With HSE06 on r²SCAN geometries, we obtain for an In atom (bonded to 6 O at 2.06 to 2.61 Å) in indium zinc oxide (amorphous, 1 In per 2 Zn) (defect-free quenched configuration #6) (remark: such values missed their lab check, which had only other elements; a learned potential made the glass) a C_Q(¹¹⁵In) of -237 MHz.
With r²SCAN molecular dynamics, we obtain for the recoil ejection of AlF2 from the surface of rearranged form of amorphous Al2O3 with F, then modified (O replaced by 2 F: 0.9 per nm²) (15.64 eV center-of-mass recoil of AlF2 along the outward normal, with its Al atom 1.32 Å below the highest atom and 2 Al-O bonds to the substrate, cell area 1.11 nm², T = 0 K, one trajectory) (remark: a learned potential made the glass) a displacement of the most displaced slab atom as the departing AlF2 clears the surface of 1.37 angstrom.
With r²SCAN+rVV10, we obtain for an SnS-type monolayer of SiGeSeTe (Si and Te above, Ge and Se below) (uniform polarization reversal at fixed lattice, s is the path length over all atoms) (remark: not checked against measurements; the gap closes away from the polar form, so it's sensitive to the k-mesh) a ΔE(s = 0 → 0.09 Å) of 10.7 meV per 4-atom cell, a ΔE(s = 0 → 0.22 Å) of 70.1 meV per 4-atom cell, a ΔE(s = 0 → 0.32 Å) of 126.5 meV per 4-atom cell, a ΔE(s = 0 → 0.42 Å) of 166.4 meV per 4-atom cell and a ΔE(s = 0 → 0.56 Å) of 186.3 meV per 4-atom cell.
With RPBE//rev-vdW-DF2, we obtain for the reaction AlFI2* → AlI2* + F* on Al-terminated NiAl(100) (remark: this method puts whole depositions too far uphill; an adsorbate has partly split) a reaction energy with each species adsorbed separately of 0.02 eV.
Calculations on the gallium antimonide GaSb [No. 216] (under (111)[1-10] shear, all other stress components relaxed) with r2SCAN yield a length of the most stretched Ga–Sb bond at 0% shear strain of 2.657 angstrom, a length of the most stretched Ga–Sb bond at 1.4% shear strain of 2.657 angstrom, a length of the most stretched Ga–Sb bond at 3.5% shear strain of 2.658 angstrom, a length of the most stretched Ga–Sb bond at 7% shear strain of 2.663 angstrom, a length of the most stretched Ga–Sb bond at 10.5% shear strain of 2.670 angstrom and a length of the most stretched Ga–Sb bond at 14% shear strain of 2.680 angstrom.
Calculations on a shorted capacitor of wurtzite Al0.67Sc0.33N (0001) on Pt(111) and under Hf-ended HfN(111) (8 cation planes thick, ordered alloy with zigzag chains of the rarer cation, fcc Pt and rock-salt HfN strained to fit the film, abrupt single-domain model, polarized toward the top interface) with TASK on r²SCAN+rVV10 geometries (remark: not checked against measurements) yield an out-of-plane electric field Ez inside the film (negative if antiparallel to P) of -8.7 MV/cm.
With r2SCAN, we obtain for a hydroxyl's H at an O vacancy holding two H (charge +2) in a-In–Ga–Zn–O with cation ratio In:Ga:Zn = 3:2:1 (remark: such values missed their lab check, which had only other elements; a learned potential made the glass) an arithmetic mean of the ²H C_Q magnitudes at 8 sites of 0.225 MHz, a min. absolute ²H QCC (C_Q, 8 sites) of 0.098 MHz, a max. absolute ²H QCC (C_Q, 8 sites) of 0.300 MHz, a SD (1σ) of abs(C_Q) for ²H over 8 sites of 0.069 MHz, an absolute ²H quadrupole coupling constant C_Q, averaged over the 3 sites where the attached O is coordinated by 2 In and 1 Ga of 0.221 MHz and an absolute ²H quadrupole coupling constant C_Q, averaged over the 4 sites where the attached O is coordinated by 1 In and 1 Ga of 0.259 MHz.
With ωB97M-V/SMD//B3LYP-D4, we obtain for the aqueous oxidation of the Si-Ge bond of SiH(OH)2-GeH3 (a cluster model of SiGe) by H2SO5 (3 further explicit waters, etchant at 1 mol/L, its parts already together, multistep oxidation) (remark: this method missed its lab check; the change with temperature is unreliable; ωB97M-V's barriers for Ge and SiGe are far above those from measured etch rates) a Δ‡G at 80 °C (greatest increase from the reactants or any preceding local minimum) of 89.3 kJ/mol, a log10 of the Eyring rate constant per bond (s⁻¹) at 80 °C and 1 M preassociated etchant of -0.3, a Δ‡G at 130 °C (greatest increase from the reactants or any preceding local minimum) of 98.1 kJ/mol and a log10 of the Eyring rate constant per bond (s⁻¹) at 130 °C and 1 M preassociated etchant of 0.2.